Simulation summary

We ran r2SCAN on amorphous indium magnesium oxide with In:Mg = 5:1 (remark: a learned potential made the glass; not checked against measurements; sensitive to soft modes) and found that its ionic part of the static dielectric constant is 10.7.

We ran TASK on r2SCAN geometries on bulk ZnO (P63mc) in which hafnium occupies 6.25% of the zinc positions (impurity density 2.6×10²¹ cm⁻³) (periodic charge-neutral doping, pristine r2SCAN lattice constants, SOC not included) (remark: not checked against measurements) and found that its relative band velocity at E_F (doped/undoped, with the dopant-array band-folding correction) is 0.97, its fraction of spectral weight remaining in the unfolded band at the Fermi surface (FS) is 91 %, its Hf-derived fraction of the band at the Fermi level E_F is 3.7 % and its replaced-atom character of the undoped band at the Fermi surface is 2.6 %.